Computed values

At the HSE06 level, the Cl_Se defect in a sheet of TeSe2 (1 in every 24 substituted) (remark: doubtful) shows a work function of 5.4 eV.
According to r²SCAN, the Ti_Fe defect in Ac2FeN3 in Immm (1 in every 6 substituted) has a lattice constant a of 3.844 Å, a b-axis length of 3.942 Å, a c-axis length of 13.14 Å, a doped-site bond distance d_avg, averaged over the 4 nearest neighbours of 2.039 Å and a ΔV_atom/V_atom of 0.991 %.
According to r²SCAN, the V_Ca^{0} defect (next to 3 Al and 4 Si) in Ca4Al3Si in Pmm2 (32-atom supercell) has a mean radial displacement of the defect's first coordination shell (positive outward) of 0.021 Å and a largest displacement magnitude among host-lattice atoms of 0.198 Å.
At the r²SCAN level, the Sb_Zn defect (site 1 of 2) in MgHg3Zn2S6 in Cm (1 in every 6 substituted) shows a computed largest eigenvalue gap in the neighborhood of the Fermi level of 1.061 eV and a computed E_LUMO − E_HOMO of 0.000 eV.
At the r2SCAN+D3(BJ)-ATM level, a Rb-for-K substitution (3-fold site) in K7NbAs4 (potassium niobium arsenide) in Pmn21 (site fraction 1/14) (remark: doubtful: it includes the strain energy of another functional's geometry) shows an energy of substitution of 0.0 eV.
At the PBEsol+DMFT level, the Na_Pd defect in B2 MnPd in Pm-3m (1 in every 16 substituted) shows a maximum PM-phase persistent d-shell moment of 3.968 μ_B and a maximum instantaneous local moment of a d shell of 4.043 μ_B.
At the r²SCAN level, the As_Pd^{0} defect (12-fold site) in PtPd5As in P4/mmm (28-atom supercell) shows a mean radial displacement of the defect's first coordination shell (positive outward) of -0.015 Å and a largest displacement magnitude among host-lattice atoms of 0.167 Å.
At the PBEsol level, Ca2SnTe3 in P-3m1 shows an elastic modulus C13 of 31.73 GPa, an elastic modulus C33 of 66.19 GPa, an elastic modulus C44 of 36.43 GPa, a Poisson's ratio (Hill) of 0.254, an aggregate compressional wave velocity VP of 3.832 km/s and a polycrystalline transverse sound velocity of 2.202 km/s.